Computed values

Task: estimate the ωB97M-V//ωB97X-D3(BJ) result for the gas-phase ligand exchange via proton transfer Zn(C₂H₅)₂ + CH₃CH(CH₃)OH → Zn(CH₃CH(CH₃)O)(C₂H₅) + C₂H₆.
Answer: Eckart-barrier tunneling enhancement factor at the highest saddle point at 100 °C 4.6, Eckart-barrier tunneling enhancement factor at the highest saddle point at 200 °C 2.4, Eckart-barrier tunneling enhancement factor at the highest saddle point at 300 °C 1.8 and Eckart-barrier tunneling enhancement factor at the highest saddle point at 400 °C 1.5

Q: What does r²SCAN give for a self-supporting film (orientation (111), thickness 4.97 nm) of nickel disilicide (space group Fm-3m) (48 atomic layers, both faces Si-terminated and cut 0.78 Å above the next Ni layer, 300 K, current along [10-1], by projection on atomic spheres)?
A: The fraction of the ballistic conductance carried by layer 37 from the top (Si) is 1.2 %, the fraction of the ballistic conductance carried by layer 38 from the top (Ni) is 4.1 %, the fraction of the ballistic conductance carried by layer 39 from the top (Si) is 1.2 %, the fraction of the ballistic conductance carried by layer 40 from the top (Si) is 1.2 %, the fraction of the ballistic conductance carried by layer 41 from the top (Ni) is 4.3 % and the fraction of the ballistic conductance carried by layer 42 from the top (Si) is 1.1 %.

Task: estimate the LDA on r²SCAN+rVV10 geometries result for La_Hf–V_O complex at the 180° (010) domain wall in orthorhombic Pca2_1 HfO₂ (with the tetragonal pattern reversed and the polar layers in register, which is locally Pbca, charge +1, defect at (0, 0, 0) and (-0.25, -0.25, 0.25) of the non-polar parent's cell, 3-fold O site, one defect per 53 Å² of wall, wall moving with oxygen crossing the cation plane) (remark: not checked against measurements; uncorrected for its images' field, which can attract the wall).
Answer: energy barrier for the domain wall to step through the defect in the easier direction 0.601 eV, activation energy for the domain wall to step through the defect (harder direction) 0.623 eV, overall migration barrier of the domain wall past the defect in the easier direction 1.046 eV and highest overall energy barrier for domain-wall motion past the defect in the harder direction 1.046 eV

Task: estimate the r²SCAN result for an O atom (bonded to 1 Ga and 3 Zn; 3.06 Å from the defect) at an O vacancy (charge 0; the missing O was bonded to 1 In, 1 Ga and 2 Zn; nearest metals Ga at 1.7 Å, In at 1.9 Å, Zn at 2.4 Å, Zn at 2.9 Å and Zn at 2.9 Å) in In-Ga-Zn oxide (amorphous, 3:1:2 metal atomic ratio) (remark: not checked against measurements; a learned potential made the glass; includes a lasting rearrangement of the glass; with the core hole its sign may differ).
Answer: initial-state oxygen 1s core-electron binding energy minus its mean value in the film without defects 0.32 eV and initial-state O 1s core-level binding energy shift relative to the same atom in the defect-free structure -0.07 eV

Q: What does PBEsol on r²SCAN geometries give for Pd occupying the Ru site at the (110) glide plane, sheared to the top of the [001] slip barrier, in ruthenium aluminide (space group Pm-3m) (remark: not checked against measurements; the reference site may not be converged; the straight path's top, though a path that relaxes sideways is lower)?
A: The E_seg at the site nearest the fault plane, negative for binding is 0.046 eV and the segregation energy at the lowest-energy site near the fault (negative = bound) is -0.012 eV.

Q: What does HSE give for an Ag-on-Ga substitution in IGZO (space group P2/m) (with its cations ordered, net spin 1 μB at charge +1 and 0 μB at charge 0) (remark: from an extrapolated curve; such values missed their lab check)?
A: The relaxation energy in charge state +1, from the equilibrium geometry of charge state 0 is 0.73 eV and the HR factor, q = +1, starting at the q = 0 geometry is 31.

Q: What does one-shot HSE06 on r²SCAN+rVV10 orbitals and geometries give for a freestanding (101)-oriented tetragonal HfO₂ (P42/nmc) thin film with a thickness of 2 cation layers (indexed on a 3.6 × 3.6 × 5.2 Å cell, bare) (remark: not checked against measurements; the k-mesh can miss a band edge)?
A: The electron affinity from the bulk CBM, averaged over both surfaces is 2.09 eV.

Q: What does r²SCAN+rVV10 on rescaled rev-vdW-DF2 geometries give for a single Mo dopant replacing a host atom 1.5 Å under the W(100) surface (remark: the same calculation in rev-vdW-DF2 missed its lab check on pure metals)?
A: The Mo_W defect formation energy with chemical potentials from solid Mo and solid W is -0.04 eV and the energy of segregation from the corresponding site 4.6 Å deep to this site (negative if favorable) is 0.00 eV.